First-principles data

- Ga<sub>4</sub>TeSe<sub>2</sub>S in No. 160, biaxially strained by +1.2% in the (0001) plane: CHGNet 0.3.0+D3(BJ) (machine-learned potential) volume 24.3 Å³/atom
- PbNbO3 in Pm-3m: PET-OMat-S (machine-learned potential) lowest optical phonon at the zone centre (negative if imaginary) 35.54 cm⁻¹
- FePdAs in No. 189: PBE net magnetic moment 0.92 μB/atom
- Cu<sub>2</sub>InAlSe<sub>4</sub> in No. 164, uniaxial strain ∥ [11-20]: +0.75%: LDA volume 23.3 Å³/atom